According to r2SCAN+U, Ba2CoO6Ta (space group R3m, No. 160) has an average volume per atom of 13.5 A^3/atom. At the DFT-PBE level, MnRu4Si3 (space group P4/mmm) shows a site magnetic moment (max.) of 3.17 μ_B, a saturation magnetization of 0.00 T, a magnitude of the spin polarization at the Fermi level of 0.0 % and a lowest energy among non-FM spin configurations, referenced to FM of -107 meV per magnetic atom. According to r2SCAN+rVV10, under hydrostatic pressure, demicheleite-(I) (bismuth sulfide iodide) has a bulk modulus K under hydrostatic loading of 21 GPa. According to r2SCAN+rVV10, S4TcY2 (space group Cmc2_1, No. 36) has a mass per unit volume of 4.84 g/cm³, a decomposition energy ΔE_d (compound minus competing phases) of 157 meV per atom and an E_coh of 5.68 eV/atom. According to DFT (r2SCAN), MgSiSr (space group Pnma, No. 62) has a mass per unit volume of 3.07 g/cm³, a decomposition energy ΔE_d (compound minus competing phases) of 13 meV per atom and an E_coh of 3.19 eV/atom. According to DFT (r2SCAN), Ba2Pt2Zn (space group I4/mmm) has a calculated energy band gap of 0.00 eV. At the DFT (r2SCAN) level, LiTlZr2 (space group P4/mmm, No. 123) shows a calculated energy band gap of 0.00 eV. At the DFT (r2SCAN) level, CoGa2Mg (space group Pnma, No. 62) shows an average volume per atom of 15.1 A^3/atom. At the DD-r2SCANH with spin-orbit coupling level, LiRb2S4V (space group Fddd, No. 70) shows a calculated energy band gap of 3.61 eV. According to r2SCAN+rVV10, La3NbSb5 (space group P-62m, No. 189) (non-spin-polarized) has an average volume per atom of 27.7 A^3/atom. At the DFT (r2SCAN) level, In2WO6 (space group P21212) shows a formation energy of -2.04 eV/atom. According to r2SCAN+rVV10, AsBTa2 (space group P6_3/mmc, No. 194) has an average volume per atom of 14.6 A^3/atom.